First-principles data

Al4N3P (space group P3m1) by DFT (LDA) -> volume 12.3 Å3/atom